Cs$_4$La$_3$NpS$_8$ [#166] / r2SCAN+rVV10 / bandgap calculated with spin–orbit coupling (SOC): 0.71 eV